Simulation summary

[r2SCAN] low-density a-InGaZnO4 model with ρ = 5.53 g·cm⁻³, In atom (neighbours O at 2.03, 2.11, 2.12, 2.28 and 2.32 Å; nearest metal Ga at 2.98 Å; 2.58 Å from the defect) at an O vacancy (charge +2; the missing O was bonded to 2 In and 2 Zn; nearest metals In at 2.0 Å, Zn at 2.5 Å, In at 2.6 Å, Zn at 3.1 Å and Zn at 3.3 Å) (remark: not checked against measurements; a learned potential made the glass; includes a lasting rearrangement of the glass; without the cell's charged background, about 0.2 eV higher per unit of positive charge; with the core hole its sign may differ): initial-state In 1s binding energy relative to the average for indium in the defect-free film = 0.69 eV, ΔEB(In 1s, initial state) with respect to the same site in the defect-free cell = 0.67 eV
[PBEsol on HSE06 geometries] α-quartz SiO2 [#154], interstitial copper complexed with a carbon atom occupying a silicon lattice site, charge 0, spin 1/2, about C2 symmetry, nucleus: O with 1 C at 1.28 Å and 1 Si at 1.67 Å, 2.82 Å from the atom with the most spin, mean of 2 alike (remark: the sign means little, as η is near 1): nuclear quadrupole coupling constant of ¹⁷O = -7.10 MHz